Calculated properties

Formula  Space group  Functional  Remark  Result
K2CuVS4  No. 70  r2SCAN + spin-orbit coupling  The undoped crystal's own electrons and holes change the coefficient by 10 μV/K or more up to 10¹⁸ per cm³ at 900 K, and the second set's often at heavier doping and lower temperature too. Those values hang on the gap, and on giving electrons and holes the same relaxation time. r2SCAN usually makes a gap too narrow. HSE06 gives these bands a gap of 2.29 eV  undoped Seebeck coefficient with scattering by density of states (900 K) 309 μV/K
LaYCu2O2Te2  No. 99  r2SCAN + spin-orbit coupling  -  undoped Seebeck coefficient with scattering by density of states (900 K) 309 μV/K
Sc3TlC  Pm-3m  r2SCAN + spin-orbit coupling  The undoped crystal's own electrons and holes change the coefficient by 10 μV/K or more up to 10²⁰ per cm³ at 300 K, up to 10²⁰ at 600 K and up to 10²¹ at 900 K, and the second set's often at heavier doping and lower temperature too. Those values, of which some even have their sign reversed, hang on the overlap, and on giving electrons and holes the same relaxation time. r2SCAN can close a real gap. HSE06 gives these bands no gap  undoped Seebeck coefficient with scattering by density of states (300 K) 21 μV/K; undoped Seebeck coefficient with scattering by density of states (600 K) 19 μV/K; undoped Seebeck coefficient with scattering by density of states (900 K) 21 μV/K
Cd3Zn2TeSe4  No. 44  HSE06 + spin-orbit coupling  -  undoped Seebeck coefficient with scattering by density of states (900 K) -670 μV/K
MgHgSi2As4  No. 82  r2SCAN + spin-orbit coupling  The undoped crystal's own electrons and holes change the coefficient by 10 μV/K or more up to 10¹⁸ per cm³ at 900 K, and the second set's often at heavier doping and lower temperature too. Those values hang on the gap, and on giving electrons and holes the same relaxation time. r2SCAN usually makes a gap too narrow. HSE06 gives these bands a gap of 1.46 eV  undoped Seebeck coefficient with scattering by density of states (600 K) -890 μV/K; undoped Seebeck coefficient with scattering by density of states (900 K) -585 μV/K
magnesium indium selenide  No. 166  HSE06 + spin-orbit coupling  -  undoped Seebeck coefficient with scattering by density of states (900 K) -635 μV/K
BiSb3S6  P21/m  r2SCAN + spin-orbit coupling  The undoped crystal's own electrons and holes change the coefficient by 10 μV/K or more up to 10¹⁹ per cm³ at 900 K, and the second set's often at heavier doping and lower temperature too. Those values hang on the gap, and on giving electrons and holes the same relaxation time. r2SCAN usually makes a gap too narrow. HSE06 gives these bands a gap of 1.24 eV  undoped Seebeck coefficient with scattering by density of states (600 K) -714 μV/K; undoped Seebeck coefficient with scattering by density of states (900 K) -456 μV/K
CdZnSn2As4  No. 82  r2SCAN + spin-orbit coupling  The undoped crystal's own electrons and holes change the coefficient by 10 μV/K or more up to 10¹⁸ per cm³ at 300 K, up to 10¹⁹ at 600 K and up to 10²⁰ at 900 K, and the second set's often at heavier doping and lower temperature too. Those values, of which some even have their sign reversed, hang on the gap, and on giving electrons and holes the same relaxation time. r2SCAN usually makes a gap too narrow. HSE06 gives these bands a gap of 0.45 eV  undoped Seebeck coefficient with scattering by density of states (300 K) -87 μV/K; undoped Seebeck coefficient with scattering by density of states (600 K) -36 μV/K; undoped Seebeck coefficient with scattering by density of states (900 K) -26 μV/K
Au3SbS3  No. 161  HSE06 + spin-orbit coupling  -  undoped Seebeck coefficient with scattering by density of states (900 K) -341 μV/K
SrSnS3  Pnma  r2SCAN + spin-orbit coupling  The undoped crystal's own electrons and holes change the coefficient by 10 μV/K or more up to 10¹⁸ per cm³ at 900 K, and the second set's often at heavier doping and lower temperature too. Those values hang on the gap, and on giving electrons and holes the same relaxation time. r2SCAN usually makes a gap too narrow. HSE06 gives these bands a gap of 1.61 eV  undoped Seebeck coefficient with scattering by density of states (600 K) -608 μV/K; undoped Seebeck coefficient with scattering by density of states (900 K) -412 μV/K
Sr3In2O6  No. 139  r2SCAN + spin-orbit coupling  -  undoped Seebeck coefficient with scattering by density of states (900 K) -774 μV/K
holmium phosphide  No. 225  HSE06  -  undoped Seebeck coefficient with scattering by density of states (300 K) -5 μV/K; undoped Seebeck coefficient with scattering by density of states (600 K) -10 μV/K; undoped Seebeck coefficient with scattering by density of states (900 K) -14 μV/K